Calculated properties

DFT-HSE06 run on Au1 Si1 Y1(10-10) surface [P-62m, no. 189], thickness t = 18.0 Å (remark: doubtful: it includes the strain energy of another functional's geometry) finished: specific surface energy = 1.6 J/m²
DFT-PBEsol run on Ca3LaGe2 [Pmc21], (110) surface, 12.7 Å film finished: specific surface energy = 0.9 J/m²
DFT-r2SCAN run on Li1 Rb2 S4 V1(010) surface [Fddd, no. 70], thickness t = 6.5 Å finished: specific surface energy = 0.2 J/m²
DFT-r2SCAN run on Hf2 Si2 Ti1(100) surface [P4/mbm, no. 127], thickness t = 10.1 Å finished: specific surface energy = 2.6 J/m²
DFT-PBEsol run on Ba4 Ge1 Si1(11-20) surface [R-3m, no. 166], thickness t = 13.9 Å finished: specific surface energy = 0.5 J/m²
BEEF-vdW run on Nb1 P1 Ru1(001) surface [Pnma, no. 62], thickness t = 10.7 Å (remark: doubtful: it includes the strain energy of another functional's geometry) finished: specific surface energy = 2.7 J/m²
HSE12s+SOC run on Cr1 Mo1 W1(100) surface [P4/nmm, no. 129], thickness t = 4.6 Å (remark: doubtful: it includes the strain energy of another functional's geometry) finished: specific surface energy = 4.0 J/m²
DFT-HSE06 run on Cu1 O8 P2 Zn2(001) surface [P-1, no. 2], thickness t = 6.1 Å finished: specific surface energy = 0.3 J/m²
TM run on ScPtAgIn [F-43m], (110) surface, 11.6 Å film (remark: doubtful: it includes the strain energy of another functional's geometry) finished: specific surface energy = 1.4 J/m²
DFT (LDA) run on Ag2 Ca1 Ga1(11-20) surface [R-3m, no. 166], thickness t = 11.3 Å (remark: doubtful: it includes the strain energy of another functional's geometry) finished: specific surface energy = 1.2 J/m²
r2SCAN+rVV10 run on As1 Co1 Ti1(010) surface [Pnma, no. 62], thickness t = 7.3 Å finished: specific surface energy = 2.5 J/m²
DFT (LDA) run on La2 Se5 Sn1(100) surface [Pbam, no. 55], thickness t = 4.0 Å (remark: doubtful: it includes the strain energy of another functional's geometry) finished: specific surface energy = 0.6 J/m²
DFT-PBEsol run on N4 Sc4 Zr1(100) surface [I4/m, no. 87], thickness t = 10.7 Å finished: specific surface energy = 2.0 J/m²
DFT (LDA) run on P1 Sc3(010) surface [Pnma, no. 62], thickness t = 8.3 Å (remark: doubtful: it includes the strain energy of another functional's geometry) finished: specific surface energy = 1.6 J/m²
rVV10 run on Al1 Co2 Zr1(110) surface [Fm-3m, no. 225], thickness t = 10.6 Å (remark: doubtful: it includes the strain energy of another functional's geometry) finished: specific surface energy = 2.1 J/m²
MACE-MPA-0 (machine-learned potential) run on Pb1 Te4 Y2(001) surface [C2/m, no. 12], thickness t = 6.8 Å finished: specific surface energy = 0.5 J/m²
DFT-HSE06 run on Rh4Ni [I4/m], (110) surface, 12.5 Å film (remark: doubtful: it includes the strain energy of another functional's geometry) finished: specific surface energy = 2.7 J/m²
DFT-PBEsol run on Mo4 Nb1 Ta2 W2(100) surface [C2/m, no. 12], thickness t = 19.3 Å finished: specific surface energy = 3.6 J/m²
HSEsol run on H1 N1 Sr1(010) surface [Pnma, no. 62], thickness t = 9.7 Å (remark: doubtful: it includes the strain energy of another functional's geometry) finished: specific surface energy = 0.8 J/m²
DFT-r2SCAN run on Au2 Bi1 Cu2 Sn1(100) surface [I4mm, no. 107], thickness t = 6.3 Å finished: specific surface energy = 0.8 J/m²
DFT-HSE06 run on Cu1 Fe2 S3(010) surface [Pnma, no. 62], thickness t = 4.8 Å (remark: doubtful: it includes the strain energy of another functional's geometry) finished: specific surface energy = 0.7 J/m²
DFT-r2SCAN run on Pt1 Sr1 Zn1(010) surface [Pnma, no. 62], thickness t = 4.4 Å finished: specific surface energy = 0.7 J/m²
PET-OMat-S (machine-learned potential) run on LaNiAu2 [Cmcm], (001) surface, 7.5 Å film finished: specific surface energy = 1.0 J/m²
DFT-PBEsol run on TaZn3 [P63/mmc], (10-11) surface, 9.4 Å film finished: specific surface energy = 2.3 J/m²